Computed values

formula, space group, theory, result
ordered PtS0.5SeTe0.5, P3m1, PBE+D3(BJ), formation enthalpy -0.36 eV atom⁻¹
HfTa2NbC4, Cmmm, r2SCAN+rVV10, electronic density of states near the Fermi level (within about 0.4 eV) 0.292 states/eV per atom